First-principles data

Q: What does r2SCAN meta-GGA give for Cl at a Σ = 5 (001) twist boundary in fcc Ir (one solute atom per 0.74 nm²) (remark: not checked against measurements)?
A: The segregation energy to the free surface, referenced to a substitutional solute in bulk Ir, without solute migration to another surface site after cleavage (negative favours segregation) is -6.23 eV.

Q: What does r2SCAN meta-GGA give for an O atom (bonded to 1 In and 2 Zn; to 1 In and 3 Zn without the defect; 3.11 Å from the defect) at interstitial H (charge -1; as a hydroxyl; nearest metals Zn at 2.4 Å, Zn at 2.7 Å, In at 2.7 Å, In at 2.7 Å and In at 2.8 Å) in amorphous indium gallium zinc oxide with an atomic ratio of In:Ga:Zn = 1:3:6 (remark: such values missed their lab check; a learned potential made the glass; metals trap two of the electrons, and in HSE06 such forms are almost never as stable as charge +1; includes a lasting rearrangement of the glass)?
A: The oxygen-17 quadrupolar coupling C_Q is 4.35 MHz and the asymmetry parameter of the nuclear quadrupole interaction is 0.38.

Task: estimate the r2SCAN meta-GGA result for the Mg_Hf–Cu_i pair in monoclinic HfO2 [P2_1/c] (in its lowest form at each charge) (remark: not checked against measurements).
Answer: trap level Et − Ev (0/-) 2.44 eV, pressure coefficient of the (0/-1) transition level relative to the valence band maximum 6 meV/GPa and d[EC − ε(0/-1)]/dP -1 meV/GPa

Task: estimate the r²SCAN+rVV10 result for Mg/Ti co-doped zinc-blende GaN (8.33% Mg and 8.33% Ti, as fractions of cation sites) (stress-free, one quasi-random Ga40Mg4Ti4N48 cell) (remark: the same calculation in HSE06 missed its lab check).
Answer: calculated band gap (counting any defect levels) 2.2 eV

Task: estimate the r²SCAN molecular dynamics result for the recoil ejection of Ge from the surface of p(2×2) buckled-dimer model of the bare Si0.5Ge0.5(100) surface (kick along the outward normal to the Ge atom, which has 2 Ge-Ge and 1 Ge-Si bonds to the surface and is outermost, 1.22 nm² cell at 0 K, one trajectory after a recoil of 7.518 eV).
Answer: Ge kinetic energy perpendicular to the surface at 131.34 fs 0.81 eV and Ge kinetic energy perpendicular to the surface at 171.09 fs 0.47 eV

Task: estimate the r2SCAN meta-GGA result for an O atom (bonded to 2 In and 1 Zn at 1.91 to 2.12 Å) in amorphous indium gallium zinc oxide with an atomic ratio of In:Ga:Zn = 5:1:6 (defect-free, quenched sample 1) (remark: such values missed their lab check; a learned potential made the glass).
Answer: oxygen-17 quadrupolar coupling C_Q 2.14 MHz and asymmetry parameter of the nuclear quadrupole interaction 0.25

Q: What does r2SCAN meta-GGA give for F-43m InAs with [S_As] = 1.1×10²¹ cm⁻³ (6.25% of As sites) (periodic array of neutral dopants, at the undoped r2SCAN+rVV10 lattice) (remark: not checked against measurements)?
A: The Δ_SOC(EF − EC) for the undoped host with rigid bands at the same electron concentration n is -0.004 eV.

Task: estimate the HISS result for a Re_Zr center in monoclinic ZrO2 (net spin 0 μB at charge +3 and 1 μB at charge +2) (remark: the host also self-traps holes; such values missed their lab check).
Answer: emission linewidth at 0 K for hole capture by the +2 charge state 0.53 eV

Q: What does HSE06 ΔSCF on r²SCAN+rVV10 geometries give for a C atom (in C3H10NOSi; bonded to 3 H and Si) of the adsorbed product of the step O-SiMe2(NMe2)* + H2O → O-SiMe(NMe2)(OH)* + CH4 (earlier: SiMe2(NMe2)2 binds at O-H and loses NMe2 as HNMe2) on SiO2(101) (α-cristobalite, single SiOH: 4.9 nm⁻²) (coverage 0.61 per nm²) (remark: its lab check passed, but had no case like this; the product may have lower forms)?
A: The carbon 1s ionisation energy referred to the adsorbate-free surface's vacuum level after calibration against a single measured line is 290.17 eV.

Q: What does rev-vdW-DF2 give for CO2 on Si-terminated CoSi2(111)?
A: The change in zero-point energy upon adsorption is 0.01 eV, the net Bader charge of the adsorbate is -1.42 e, the adsorption-induced work function shift Δφ for a surface area of 1.12 nm² per adsorbate is 0.19 eV and the largest harmonic frequency of the adsorbed species is 1292 cm⁻¹.

Task: estimate the r²SCAN+rVV10 result for the reaction Ru(acac)2(CO)2 → Ru(acac)(CO)2* + acac* (Ru(acac)2(CO)2 = bis(acetylacetonato)dicarbonylruthenium) on amorphous Ta2O5 with 4.7 OH per nm² (1.27 nm² cell) (remark: this method missed its lab check on barriers; crowded by its periodic images; from a constrained structure, not a true saddle; one patch of a glass that a learned potential made; the slab has a lower form).
Answer: activation energy Ea referenced to the adsorbed state 2.12 eV

Q: What does ωB97M-V//ωB97X-D3(BJ) give for the gas-phase abstraction SiH2Cl2 + CH3 → SiHCl2 + CH4?
A: The Eckart tunneling correction factor for the highest transition state at 100 °C is 2, the Eckart tunneling correction factor for the highest transition state at 200 °C is 1.5, the Eckart tunneling correction factor for the highest transition state at 300 °C is 1.3 and the Eckart tunneling correction factor for the highest transition state at 400 °C is 1.2.

Q: What does RPBE on rescaled r²SCAN geometries give for a C_i center in NiAl [Pm-3m] (most stable site, C taken from diamond) (remark: not checked against measurements)?
A: The heat of solution without zero-point correction is 2.85 eV.

Task: estimate the ωB97M-V without VV10//ωB97X-D3(BJ) result for gaseous Al(dmae) (name: (2-dimethylaminoethoxo)aluminium) (remark: not checked against measurements).
Answer: mean static electronic polarizability ⟨α⟩ 15.6 Å3

Q: What does a collision-limit estimate on CCSD(T)//PBE0-D3(BJ) give for the gas-phase reaction GeF4(OMe2) → GeF4 + Me2O (remark: not checked against measurements)?
A: The log10 of the upper limit to the high-pressure-limit rate constant (s⁻¹) at 200 °C is 12.7.

Q: What does BEEF-vdW on rescaled rev-vdW-DF2 geometries give for Mo substituting for one Sc atom at a depth of 0.2 Å in Al/Sc-terminated Al3Sc(111) (remark: the same calculation in rev-vdW-DF2 missed its lab check on pure metals)?
A: The formation energy of substitutional Mo on the Sc site (referenced to the elemental solids) is 0.58 eV and the segregation energy E_seg with respect to the same type of site at a depth of 4.9 Å (negative if this site is favoured) is -0.72 eV.

Task: estimate the DFT (PBEsol) result for TiO2 (rutile phase, 16-f.u. supercell, 1 Ti replaced with Sn) (stress-free, space group Cm, the ideal rutile cell's axes a ≤ b) (remark: the same calculation in r2SCAN+rVV10 missed its lab check; functionals disagree on whether it's polar; the cell is polar, so this may be a frozen ferroelectric's response; undoped rutile TiO2 comes out much too soft).
Answer: a-axis soft-mode frequency 30 cm⁻¹, b-axis soft-mode frequency 30 cm⁻¹, soft-mode frequency along the c axis 30 cm⁻¹, soft-mode fraction of the ionic dielectric constant along a 0.55, soft-mode fraction of the ionic dielectric constant along b 0.55 and relative contribution of the soft mode to the lattice dielectric constant along c 0.91

Task: estimate the r²SCAN (VASP) result for Hf_Ge at the (111) intrinsic stacking fault in Ge [Fd-3m] (charge 0, relative to its site in the bulk) (remark: not checked against measurements).
Answer: site energy ΔE in a hexagonal (ABA) stacking environment, 0.4 Å from the central plane of the planar defect -0.221 eV, site energy ΔE in a hexagonal (ABA) stacking environment, 2.9 Å from the central plane of the planar defect -0.155 eV, segregation energy in a cubic-stacked layer 3.7 Å from the fault centre -0.078 eV and segregation energy in a cubic-stacked layer 10.3 Å from the fault centre -0.004 eV

Task: estimate the r²SCAN with HSE06 band edges result for interstitial W in alpha-quartz GeO2 [P3121] (remark: a lower state may be missing; an unsure finite-size correction; such peaks were too low in GaN).
Answer: luminescence band maximum for radiative capture of an electron by the defect with charge +4 2.24 eV

Q: What does rev-vdW-DF2 give for Al(CH3CH(CH2)CH3)Cl adsorbed on Al-terminated γ-TiAl(110) (remark: this method missed its lab check)?
A: The reaction energy to form it from solid aluminum and gaseous CH4, HCl and H2 is 0.03 eV.

Task: estimate the HISS result for interstitial hydrogen near the 4H-SiC(1-100)/SiO2 interface (1.8 Å into the amorphous SiO2 from interface 1, bonded to 1 O at charge +1, bonded to 1 O at charge -1, Fermi level at the VBM of 4H-SiC, against H2 molecules) (remark: one site in one model; not checked against measurements).
Answer: defect formation energy in charge state +1 -1.30 eV

Q: What does r²SCAN+rVV10//rev-vdW-DF2 give for the reaction C2H2* → CHC* + H* on Al-terminated Al3Ti(110) (remark: the same calculation in rev-vdW-DF2 missed its lab check)?
A: The activation energy from the adsorbed reactant is 1.06 eV and the ETS − E(gas-phase reactant) is -1.35 eV.

Q: What does rev-vdW-DF2//r²SCAN+rVV10 give for MeOH adsorbed on β-Si3N4(0001) with 6.0 NH2 and 6.0 NH per nm² (coverage 0.67 per nm², intact) (remark: not checked against measurements)?
A: The adsorption energy (negative if bound) is -0.49 eV.

Task: estimate the B2GP-PLYP-D3(BJ)//ωB97X-D3(BJ) result for the gas-phase ion-pair formation e⁻ + Al(vinyl) → Al⁺ + C2H3⁻ + e⁻ (remark: not checked against measurements).
Answer: thermodynamic threshold (T = 0 K) 8.69 eV

Task: estimate the r2SCAN meta-GGA result for Al [Fm-3m] (under a constant hydrostatic pressure of 4 GPa, in tension along [100], other stresses relaxed, stress and strain counted from the hydrostatic state).
Answer: strain perpendicular to both the pulling direction and [010] at 1% axial extension -0.3 %, strain perpendicular to both the pulling direction and [010] at 2.5% axial extension -0.7 %, strain perpendicular to both the pulling direction and [010] at 5% axial extension -1.4 %, strain perpendicular to both the pulling direction and [010] at 7.5% axial extension -1.9 %, strain perpendicular to both the pulling direction and [010] at 10% axial extension -2.4 % and strain perpendicular to both the pulling direction and [010] at 12.5% axial extension -2.8 %

Q: What does HSE06 hybrid DFT give for a Ta_i center in 4H-SiC (4H polytype, charge 0, spin 1/2, about C3v symmetry, nucleus: Si with 4 C at 1.87 to 1.89 Å, 3.68 Å from the atom with the most spin, mean of 3 alike)?
A: The atomic spin population (Voronoi partitioning) is 0.004 electrons, the integrated s spin density inside the atomic PAW sphere is 0.001 electrons and the p-orbital spin population in the atom's PAW sphere is 0.003 electrons.

Q: What does optB88-vdW//rev-vdW-DF2 give for atomic N adsorbed on Si-terminated TaSi2(10-12) (remark: the same calculation in rev-vdW-DF2 missed its lab check; the surface itself rearranges)?
A: The formation energy relative to NH3(g) and H2(g) is -0.68 eV.

Q: What does RPBE//rev-vdW-DF2 give for arsenopyrite-type RhP2 [P2_1/c] (remark: not checked against measurements)?
A: The free energy of formation from the elements (solid Rh + black phosphorus) at 200 °C, harmonic approximation is -0.625 eV per atom, the free energy of formation from the elements (solid Rh + black phosphorus) at 300 °C, harmonic approximation is -0.618 eV per atom and the free energy of formation from the elements (solid Rh + black phosphorus) at 400 °C, harmonic approximation is -0.612 eV per atom.

Q: What does PW6B95-D3(BJ)//ωB97X-D3(BJ) give for the gas-phase silylation CuCl + Si2H6 → Cu(SiH3) + SiH3Cl (remark: not checked against measurements)?
A: The enthalpic barrier at 298 K from infinitely separated reactants along the singlet reaction path is -28.7 kJ mol⁻¹.

Task: estimate the ωB97X-D3(BJ) result for gaseous TeOBr⁻ (singlet, anion of: bromooxotellurium) (remark: a ground state's spin is unsure).
Answer: ZPE 0.071 eV

Task: estimate the ωB97M-V//ωB97X-D3(BJ) result for the gas-phase dissociation SiN⁺ → Si⁺ + N (parent molecule: silicon mononitride) (remark: not checked against measurements).
Answer: E_diss at 0 K 2.73 eV

Q: What does r2SCAN meta-GGA give for an O atom (bonded to 2 In and 2 Zn; 3.82 Å from the defect) at interstitial H (charge +1; as a hydroxyl; nearest metals Ga at 2.5 Å, In at 2.7 Å, Zn at 3.0 Å, In at 3.2 Å and Ga at 3.6 Å) in a-InGaZnO4 (cooling rate 270 K/ps) (remark: such values missed their lab check; a learned potential made the glass)?
A: The oxygen-17 quadrupolar coupling C_Q is -1.27 MHz and the asymmetry parameter of the nuclear quadrupole interaction is 0.70.